Computed values

Crystal	Symmetry	System	Method	Remark	Result
sphalerite (ZnS)	-	vacancy-mediated Cl diffusion on the S sublattice, path: the lowest for long-range travel, charge +1	PBEsol	not checked against measurements	migration barrier 2.48 eV
Ge,Ti-codoped polar orthorhombic ZrO2 (Pca2₁) with 3.12% Ge and 3.12% Ti on the cation sites	-	fully relaxed, single Zr30GeTiO64 SQS	HSE06	not checked against measurements	direction-averaged optical permittivity 4.68
bare RuAl(110)	-	surface Ru atom (bonded to 6 Al and 4 Ru, and to 2 C of the adsorbate; 0.2 Å above the adsorbate-free surface's top heavy atom; one of 2 alike) beside intact adsorbed hexafluorobutadiene, coverage 1.00 per nm²	RPBE ΔSCF on r2SCAN+rVV10 geometries	its lab check passed, but had no case like this; at best metastable, as a reacted form is lower	ΔBE(Ru 3d5/2) vs. the substrate peak 0.42 eV
an isolated pair of neutral Ti and Rh atoms	-	lowest electronic state found, head-on collision, by centre-of-mass energy	scalar-relativistic r2SCAN	not checked against measurements	turning-point distance for a collision energy of 300 eV 0.799 Å; turning-point distance for a collision energy of 1000 eV 0.591 Å; turning-point distance for a collision energy of 3000 eV 0.407 Å
monoclinic HfO2	P21/c	Li(Hf) defect, spin state with total moment 1 μB for defect charge 0 and 0 μB for defect charge -1	HISS	this method missed its lab check	(0/-1) defect level above the top of the valence band 1.98 eV; (0/-1) defect level below the bottom of the conduction band 4.59 eV
amorphous In-Zn-O with In:Zn = 1:3	-	O atom (bonded to 2 In and 2 Zn; 2.96 Å from the defect) at interstitial H (charge -1; as H on metal; nearest metals Zn at 1.6 Å, Zn at 1.9 Å, In at 2.9 Å, Zn at 3.0 Å and Zn at 3.0 Å)	r²SCAN	such values missed their lab check; a learned potential made the glass; usually not the lowest form at this charge	¹⁷O quadrupole coupling constant (C_Q) -1.96 MHz; electric-field-gradient (EFG) asymmetry η 0.30
a-In–Ga–Zn–O with cation ratio In:Ga:Zn = 4:1:1	-	O atom (bonded to 4 In; 2.87 Å from the defect) at an O vacancy (charge +2; the missing O was bonded to 3 In and 1 Zn; nearest metals Zn at 2.1 Å, In at 2.4 Å, In at 2.7 Å, In at 2.8 Å and Ga at 3.2 Å)	HSE06 on r2SCAN geometries	such values missed their lab check; a learned potential made the glass; includes a lasting rearrangement of the glass	¹⁷O quadrupole coupling constant (C_Q) -2.98 MHz
clean (010)-oriented NiSi surface (Pnma convention, b shorter than a and c)	-	C atom (bonded to O and Co; one of 2 alike) of intact adsorbed Co(CO)3(NO), adsorption density 0.89 nm⁻²	PBEsol ΔSCF on r2SCAN+rVV10 geometries	not checked against measurements; the thin slab distorts; the surface is metastable, as it has a lower form; partly dissociated, with a bond stretched by over 18%; a bond of the surface opens	XPS chemical shift of C 1s vs. C bonded to O and Co in the free Co(CO)3(NO) molecule, corrected by adding the adsorbate-free surface's work function -2.71 eV
bixbyite In2O3	Ia-3	As(i) defect, defect charge of +3	HSE06	-	radial distance R of the 3 nearest O atoms from As 1.80 Å; d(As–O) for the 4th–6th nearest O atoms 2.69 Å
the gas-phase dissociation GaF3(thf) → GaF3 + THF	-	thf: tetrahydrofuran	B2GP-PLYP-D3(BJ)//ωB97X-D3(BJ)	not checked against measurements	D_0 1.50 eV
MoSe2/WSe2/MoSe2 trilayer with AbA CaC AcA stacking (bottom to top)	-	atomic planes listed from the bottom, A/B/C for anions, layers strained to share one in-plane unit cell	rev-vdW-DF2	not checked against measurements	valence band edge referenced to the upper vacuum level -5.195 eV; conduction band minimum relative to the top vacuum level -4.157 eV
amorphous In-Ga-Zn oxide (In:Ga:Zn = 10:1:1)	-	Ga atom (bonded to 4 O at 1.79 to 1.87 Å), defect-free, quenched sample 2	LAK on r2SCAN geometries	such values missed their lab check; a learned potential made the glass	NQCC C_Q for Ga-71 -14.8 MHz
dissociation of gaseous GaClBr⁺ into GaCl and Br⁺	-	-	ωB97M-V//ωB97X-D3(BJ)	not checked against measurements	0 K dissociation energy 5.10 eV
Cu self-diffusion along the coincidence interface of Cu(111) with two sheets of graphene	-	matched at 12:13 surface cells, rotated by 16.1°, graphene strained by -1.5% and -1.5%	RPBE+D4	the same calculation in r2SCAN missed its lab check; an idealized interface	Em(V_Cu) along [-101] 0.75 eV; Em(V_Cu) along [1-21] 0.75 eV
non-crystalline InGaZnO4 formed by cooling at 270 kelvin per picosecond	-	Zn atom (bonded to 4 O at 1.93 to 2.00 Å), pristine, quenched model 8	r²SCAN	such values missed their lab check; a learned potential made the glass	nuclear quadrupole coupling constant C_Q of ⁶⁷Zn 33.7 MHz; electric-field-gradient (EFG) asymmetry η 0.21
amorphous Si3N4 surface terminated with 4.3 NH2 and 4.3 NH per nm²	-	etch step (*N)2(*NH)Si(NH2) + HF(g) → (*N)2SiF(NH2)···*NH2 (HF adding across the Si-N back bond (to *NH), with a neighbouring group of the surface as the proton's relay), at the Si that starts bonded to N at 1.71, N at 1.71, N at 1.81 and N at 1.85 Å, 1.16 nm² cell	r2SCAN+rVV10	one patch of a glass that a learned potential made; one site of one small amorphous model; the surface is metastable, as it has a lower form	zero-point vibrational energy (ZPVE) correction to the pre-reaction adsorption energy 0.09 eV
the reaction SiI3N(C(CH3)(NCH(CH3)2))(CH(CH3)2)* → iPr-amd* + SiI3* on Si-terminated NiSi2(111)	-	iPr-amd: N,N'-diisopropylacetamidinate	rev-vdW-DF2	-	r(N···Si) of the scissile bond in the transition structure 3.02 Å; magnitude of the imaginary frequency at the transition state in the rigid-slab approximation 51 cm-1; q_ads(TS), net Bader charge -0.88 e; change in forward activation energy on including zero-point energy -0.05 eV
LiRh2Ge	Fm-3m	at the r2SCAN equilibrium geometry	HSE06 + Boltzmann transport with a constant relaxation time	the same calculation in r2SCAN missed its lab check on Hall coefficients for a constant mean free path	low-field ordinary Hall constant at 295 K (positive if hole-like) 2.44 ×10⁻¹⁰ m³/C
Si-terminated NbSi2(10-12) with an adlayer of F atoms	-	surface cell area 1.53 nm²	optB88-vdW//rev-vdW-DF2	not checked against measurements; the surface itself rearranges	adlayer formation energy per adsorbate at 7.8/nm², with gas-phase F2 as the reference state -4.06 eV; adlayer formation energy per adsorbate at 9.8/nm², with gas-phase F2 as the reference state -4.03 eV; adlayer formation energy per adsorbate at 11.7/nm², with gas-phase F2 as the reference state -4.01 eV; adlayer formation energy per adsorbate at 13.7/nm², with gas-phase F2 as the reference state -4.00 eV
clean Si(001)-2×1	-	neutral Ga atom on Si's site, 2.36 nm² cell	r2SCAN+rVV10	includes a rearrangement of the surface	mean length of the Ga atom's bonds to the host (in the fourth atomic layer (under a dimer row)) 2.42 Å
diamond cubic Si	Fd-3m	interstitial Os, net spin 1 μB at charge +1 and 2 μB at charge 0	DD-r2SCAN	such values missed their lab check	spectral width of the emission at T = 0 K (e⁻ capture, initial q = +1) 0.05 eV; luminescence band width at 0 K for capture of a hole by the defect with charge 0 0.05 eV
Mo(CH3C(CH2)(CH3)N)((CH3)3CN) adsorbed on Si-terminated Mo3Si(110)	-	-	r2SCAN+rVV10//rev-vdW-DF2	the same calculation in rev-vdW-DF2 missed its lab check	formation energy relative to Mo(s), CH4(g), NH3(g) and H2(g) 5.52 eV
Ti(CH3)Cl3(ads) → TiCl3(ads) + CH3(ads) on C54-phase TiSi2(111) with Si termination	-	-	rev-vdW-DF2	the surface itself rearranges	r(Ti···C) of the scissile bond in the transition structure 3.06 Å; magnitude of the imaginary frequency at the transition state in the rigid-slab approximation 98 cm-1; q_ads(TS), net Bader charge -0.97 e; change in forward activation energy on including zero-point energy -0.01 eV
vitreous LaAlO3	-	reaction La-O + H2O → La-OH + H-O of one molecule with one La-O bond, at one 2.48 Å bond picked as typical, with the attacked La bonded to 8 O, and the leaving O to 4 La at angles of 94°, 98° and 147° to the bond, at the transition state	r2SCAN+rVV10	a learned potential made the glass; other bonds change too; the attacked bond doesn't fully break	imaginary wavenumber ν̃‡ with the spectator glass atoms fixed 379 cm-1; d(La–O) between the attacked and leaving atoms 2.67 Å; La–O distance (attacked atom to the molecule's O) 2.67 Å; separation between the incoming molecule's O and the transferred H 1.12 Å; distance of the transferred hydrogen atom from the leaving oxygen atom 1.35 Å